r2SCAN+SOC gives BaCdGa intermetallic (space group P63/mmc, hexagonal) (using the BaCdSn cell parameters) a density of electronic states g(E) within roughly 0.2 eV on either side of the Fermi level of 1.170 states/eV per atom. HSE06 gives Ca2Co3Ag intermetallic (space group R-3m, rhombohedral) a density of electronic states g(E) within roughly 0.2 eV on either side of the Fermi level of 0.275 states/eV per atom, a spin polarization near the Fermi level of 3.44 % and a maximum spin magnetic moment on a single atom of 1.935 μ_B. r2SCAN predicts that ordered Sn0.5Ge0.5O2 (space group Cmmm, orthorhombic) has an isotropic shear modulus μ (Hill approximation) of 118.9 GPa, an aggregate Young's modulus Y (VRH) of 304.3 GPa, a Hill-averaged Poisson ratio of 0.280, a longitudinal sound speed in the polycrystalline material of 7.679 km/s and a transverse sound velocity vt of the polycrystalline aggregate of 4.246 km/s. PET-OMAD-S (machine-learned potential) gives barium yttrium silver selenide (BaYAgSe3) (space group Cmcm, orthorhombic) (remark: without LO-TO splitting) a top zone-centre optical mode of 190 cm-1. TM gives L12 Fe3Pt (space group Pm-3m, cubic) ((110) in-plane biaxial strain of -2.4%) a density of electronic states g(E) within roughly 0.2 eV on either side of the Fermi level of 0.891 states/eV per atom, an avg. Fermi velocity vF of 3.415 10⁵ m/s, a spin polarization near the Fermi level of -58.08 %, a maximum spin magnetic moment on a single atom of 2.752 μ_B, a strain-induced change in total energy of 6.672 meV atom⁻¹ and a mean in-plane normal stress in the tension-positive convention of -5.213 GPa. When unstrained Fe3Pt (ordered fcc, Pm-3m) is measured, the ordered moment is 2.7 μB (for Fe). optPBE-vdW gives La2NiPtZn (space group Cm) a density of electronic states g(E) within roughly 0.4 eV on either side of the Fermi level of 0.817 states/eV per atom and a formation energy referenced to the Immm phases of La2Ni2Zn and La2Pt2Zn of -10.03 meV atom⁻¹. SCAN gives lanthanum zinc germanide (LaZn2Ge2) (space group C2/m, monoclinic) (remark: doubtful: it includes the strain energy of another functional's geometry) a formation energy of -0.53 eV atom⁻¹. HSE06+D3 gives Te2As2Se (space group R-3m, rhombohedral) a theoretical minimum direct band gap of 0.858 eV.